First-principles data

MS-PBEl run on Co2AgAl3 in P4/mmm, no. 123 (remark: doubtful: it includes the strain energy of another functional's geometry) finished: formation energy from the elements = -0.46 eV per atom
PBEsol run on NbPtGe in Pnma finished: formation energy from the elements = -0.60 eV per atom